Simulation summary

Calculations on the reaction Ga(CH3)2* + H* → GaCH3* + CH4(g) (elimination from an adsorbed fragment; the group's CH3 leaves with the other site's H) at two bonded surface atoms (Ge-Ga(CH3)2 and Ge-H) on otherwise H-passivated Si(110) surface (1.25 nm² cell) with r²SCAN+rVV10 yield a zero-point correction to the activation barrier of -0.08 eV and a zero-point correction to the reaction energy (to the separated products) of 0.02 eV.
With r2SCAN, we obtain for the N_O–Si_Zn complex in ZnO (charge +1, Cs symmetry, local vibrational mode: the 10th highest of 10, in a phonon gap) (remark: its lab check passed, but had no case like this) an isotope shift of the harmonic wavenumber (³⁰Si in place of ²⁸Si at the defect's Si) of -1.9 cm-1 and an isotope shift of the harmonic wavenumber (¹⁵N in place of ¹⁴N at the defect's N) of -0.7 cm-1.
Calculations on Mo(C6H6)2 adsorbed on the Mo (111) facet with detailed balance with unit sticking on optB88-vdW//rev-vdW-DF2 (remark: the same calculation in rev-vdW-DF2 missed its lab check on binding energies) yield a log10 of the desorption rate constant in s⁻¹ (200 °C) of 1.7.
With optB88-vdW//rev-vdW-DF2, we obtain for the decomposition of surface-bound CH3NCH to surface-bound CH3N and CH on aluminum-terminated NiAl(100) (remark: the same calculation in rev-vdW-DF2 missed its lab check) an activation barrier from the adsorbed reactant of 1.12 eV.
With r²SCAN+rVV10 on rev-vdW-DF2 geometries, we obtain for an ordered monolayer of the thiol C7H8S (R-SH → RS* + ½ H2, R = benzyl) on clean TiN(100) surface (4.48 molecules per nm², 2 per cell) (remark: not checked against measurements) a reaction energy per molecule (from the uncoated surface and the gas, negative if favourable) of -1.67 eV and a work function of the uncoated surface of 2.79 eV.
With r2SCAN, we obtain for O_i diffusion in hexagonal NbN (P-6m2) (at the highest saddle for diffusion in three dimensions, O next to 1 N and 2 Nb) (remark: rough, from a coarse k-mesh) a relaxation volume of 9.8 Å³.
With DD-PBE0 on HSE06 geometries, we obtain for the Li_Ga–V_O complex in monoclinic Ga2O3 (charge +2, spin 1, on the Ga site with 4 O at a mean 1.84 Å and the O site with 3 Ga at a mean 1.91 Å, about Cs symmetry, nucleus: Ga with 4 O at 1.83 to 1.89 Å, 1.89 Å from the atom with the most spin, mean of 2 alike) a quadrupole coupling eQVzz/h of ⁶⁹Ga of 25.7 MHz and a net spin on the atom (in its Voronoi cell) of -0.006 electrons.
With DD-PBE0 on HSE06 geometries, we obtain for Hg on Al's site in α-Al2O3 (R-3c) (charge +1, spin 1, about C3 symmetry, nucleus: O with 3 Al at 1.84 to 1.97 Å and 1 Hg at 2.06 Å, 2.06 Å from the atom with the most spin, mean of 3 alike) an isotropic ¹⁷O hyperfine coupling a of -20.1 MHz, an axial ¹⁷O hyperfine coupling b (A∥ = a + 2b) of -20.0 MHz, a quadrupole coupling eQVzz/h of ¹⁷O of -5.92 MHz and a net spin on the atom (in its Voronoi cell) of 0.216 electrons.
Calculations on the N_i defect in monoclinic ZrO2 (net spin 1 μB at charge +4 and 0 μB at charge +3, in a metastable form at charge +4) with HISS (remark: one charge is never the lowest (negative U); such values missed their lab check) yield an effective phonon energy (charge +4, along the +4/+3 configuration coordinate) of 35 meV, a relaxation energy (charge +3, from the geometry of charge +4) of 1.47 eV, a Huang Rhys factor (charge +3, from the geometry of charge +4) of 35, an effective phonon energy (charge +3, along the +4/+3 configuration coordinate) of 37 meV and an emission width at 0 K (electron capture at charge +4) of 0.60 eV.
Calculations on an O atom (of a hydroxyl; neighbours Ga at 1.87 Å (which has 4 O), In at 2.25 Å (6 O); H at 0.971 Å; 0.97 Å from the defect) at interstitial H (charge +1; as a hydroxyl; nearest metals Ga at 2.3 Å, In at 2.8 Å, Ga at 3.0 Å, Zn at 3.1 Å and Ga at 3.2 Å) in amorphous oxide with a metal composition of In:Ga:Zn = 1:4:1 with HSE06 ΔSCF on r²SCAN geometries (remark: a learned potential made the glass; includes a lasting rearrangement of the glass; without the cell's charged background, about 0.2 eV higher per unit of positive charge) yield a core-level O 1s binding-energy shift (relative to its element's mean in the defect-free film) of 1.43 eV.
With r²SCAN on HSE06 geometries, we obtain for the Ta_i defect in GaAs (charge +1, spin 1, about C3v symmetry, nucleus: Ga with 4 As at 2.44 to 2.48 Å, 4.75 Å from the atom with the most spin, mean of 3 alike) a net spin on the atom (in its Voronoi cell) of 0.006 electrons.
With PBEsol ΔSCF on r²SCAN+rVV10 geometries, we obtain for an O atom (bonded to P, and to Cu of the surface) of intact adsorbed PO(OMe)3 on uncovered (111) face of copper (coverage 1.14 per nm²) (remark: its lab check passed, but had no case like this) a core-level O 1s binding energy (from the Fermi level, calibrated to one measured line) of 531.93 eV.